Calculated properties

one Re atom on free-standing graphene with a six-atom hole (one ring) whose 6 rim atoms each carry one F | RPBE on r2SCAN+rVV10 geometries (remark: the same calculation in r2SCAN+rVV10 missed its lab check) | energy change from an adatom on the pristine sheet to the transition state for crossing the sheet 0.53 eV